First-principles data

r2SCAN on HSE06 geometries gives the (Ti_{Al}–Ca_{Al}) defect complex in AlN (charge -1, spin 1/2, about Cs symmetry, nucleus: N with 3 Al at 1.86 to 1.87 Å and 1 Ti at 2.05 Å, 2.05 Å from the atom with the most spin) (remark: the sign means little, as η is near 1) a CQ(¹⁴N) of 0.35 MHz.